Computed values

half-Heusler MgPdSb (100), top layer MgSb, then Pd / r2SCAN / workfunction 4.2 eV
tetragonal SrPdSn3 (112) (I4mm), top layer Pd, then SrSn2 / r2SCAN / workfunction 3.8 eV
tetragonal ErZn12 (100) (I4/mmm), top layer ErZn4, then Zn / r2SCAN / workfunction 4.4 eV
RhSi3P3 (P21), (100) surface, ending in Si2P over P / r2SCAN / workfunction 5.2 eV
L12 TaCo3 (110), top layer TaCo, then 2 Co / r2SCAN / workfunction 3.8 eV
NbSe2 (P63/mmc), (0001) surface, ending in Se over Nb / r²SCAN+rVV10 / workfunction 5.7 eV
RuRhGa2 (Fm-3m), (110) surface, ending in RuRhGa2 over RuRhGa2 / r2SCAN / workfunction 4.7 eV
cubic Laves phase TaCo2 (110), top layer Co, then TaCo / r2SCAN / workfunction 4.6 eV
GdReB4 (Pbam), (010) surface, ending in B over B and Gd / r2SCAN / workfunction 4.0 eV
monoclinic Au4In (20-1) (C2/m), top layer half a plane of In, then Au / r2SCAN / workfunction 4.6 eV
orthorhombic Mn2CoAl2B2 (110) (Cmmm), top layer Al, then B / r2SCAN / workfunction 4.4 eV
orthorhombic CaNiIn4 (100) (Cmcm), top layer CaNiIn4, then CaNiIn4 / r2SCAN / workfunction 4.0 eV
monoclinic Ca2Ag3Au (20-1) (Cm), top layer Ag, then CaAg / r2SCAN / workfunction 3.5 eV
Sc6O (P-31m), (0001) surface, ending in half a plane of O over 3 Sc / r2SCAN / workfunction 3.7 eV
monoclinic Y2Rh2In3 (31-1) (C2/m), top layer Rh, then Y / r2SCAN / workfunction 3.8 eV
YHf2Sn (Cmcm), (001) surface, ending in YHf2Sn over YHf2Sn / r2SCAN / workfunction 3.8 eV
cubic Ba3AlO (100) (Pm-3m), top layer half a plane of Ba2O, then BaAl / r²SCAN+rVV10 / workfunction 2.1 eV
tetragonal Ca5Au3 (110) (I4/mcm), top layer half a plane of Au, then Ca4Au2 / r2SCAN / workfunction 3.2 eV
PdTe2 (Cmce), (111) surface, ending in Te over Te and 2 Pd / r²SCAN+rVV10 / workfunction 4.9 eV
hexagonal Tb5Sb3 (10-11) (P63/mcm), top layer half a plane of Tb, then Sb / r²SCAN+rVV10 / workfunction 3.1 eV
Sr3Cr2O8 (R-3m), (10-11) surface, ending in Sr over O / r2SCAN / workfunction 3.4 eV
MgAgAs-type ErAuSn (100), top layer half a plane of Au, then ErSn / r2SCAN / workfunction 3.7 eV
monoclinic BaCuN (100) (C2/c), top layer half a plane of Cu, then Ba / r2SCAN / workfunction 2.7 eV
cubic HfTaFe4 (110) (F-43m), top layer HfTaFe2, then 2 Fe / r2SCAN / workfunction 4.1 eV
hexagonal Zr5GaSn3 (0001) (P63/mcm), top layer Zr2Ga, then Zr3Sn3 / r2SCAN / workfunction 3.2 eV
tetragonal DyCu2Ge2 (001) (I4/mmm), top layer half a plane of Dy, then Ge / r2SCAN / workfunction 3.2 eV
Sc5RuAl4 (P4/mmm), (100) surface, ending in Al (out of RuAl4) over 5 Sc / r2SCAN / workfunction 3.7 eV
cubic FeNi7 (100) (Fm-3m), top layer FeNi3, then 4 Ni / r2SCAN / workfunction 4.8 eV
orthorhombic Sc8Ru2Ga (010) (Imm2), top layer Sc, then ScRu / r2SCAN / workfunction 3.4 eV
cubic Rh2MnGa (111) (Fm-3m), top layer half a plane of Mn, then Rh / r2SCAN / workfunction 4.0 eV
rhombohedral La8GeSe3S4 (10-11) (R-3m), top layer 4 La, then GeSeS2 / r²SCAN+rVV10 / workfunction 3.4 eV
Heusler ScCu2Ga (Fm-3m), (100) surface, ending in 2 Cu over ScGa / r2SCAN / workfunction 4.4 eV